DFT results

When Pb3 S1 Se1 Sn1 Te2 (space group Pmm2, No. 25) (biaxial ε_∥ = -0.8%, (001) plane) is calculated with evGW0@r2SCAN (remark: doubtful: the cells may differ in a second way, such as a distortion that only some of them made, so their differences needn't come from the stated change), the calculated lowest direct band-gap energy E_dir is 0.311 eV. When Ba3 O1 Sc1 (space group Pm-3m, No. 221) is calculated with r2SCAN, the N(E) within ~0.2 eV of E_F is 1.567 states/eV per atom. We ran PET-OMat-S (machine-learned potential) on Ag5Ni4 (space group I4/mmm) and found that its incompressibility is 113 GPa. We ran PBEsol on Co1 Ni3 Pt4 (space group I4/mmm, No. 139) and found that its net spin moment is 0.68 μ_B/atom. We ran PET-OMat-S (machine-learned potential) on Mo4 Ti3 (space group I4/mmm, No. 139) (at a pressure of 2.5 GPa) and found that its atomic volume is 15.9 Å^3/atom. We ran MACE-MPA-0 (machine-learned potential) on Mo1 Ta4 V1 (space group Amm2, No. 38) and found that its Hill-averaged shear modulus G_H is 60.22 GPa, its VRH Young's modulus is 165.4 GPa, its Poisson's ratio from the Hill-averaged bulk and shear moduli is 0.373, its polycrystalline longitudinal sound velocity is 4.580 km s⁻¹, its transverse sound velocity v_t of the polycrystalline aggregate is 2.059 km s⁻¹ and its Θ_D (elastic) is 269.1 K. When RuWPtAl (space group F-43m) is calculated with SOGGA, the N(E) within ~0.2 eV of E_F is 1.137 states/eV per atom and the mean Fermi speed is 2.145 10⁵ m/s. When Al1 Au2 Ga1 Y1 (space group P4/nmm, No. 129) ((001) biaxial strain, ε_∥ = +1.6%, ε_⊥ = 0) is calculated with r2SCAN, the calculated bandgap is 0.00 eV.